DFT results

* Si: the Si(001) surface with 1 B, 1 P and 1 H added, and 1 Si removed, structure 719140: PBEsol energy referenced to the starting point 0.00 eV